* Zr$_{4}$Co$_{4}$Bi$_{3}$Sb [#215]: PBEsol volume per atom 19.1 Å3/atom
* Mn3ZnCo2Ga2N2 [Fmmm]: PBE (remark: doubtful) mass density 7.499 g/cm^3, mean nearest-neighbour distance 2.071 Å, a 7.565 Å, cell length b 7.631 Å, cell length c 7.910 Å, average distance between Mn and its 2 nearest neighbours 1.903 Å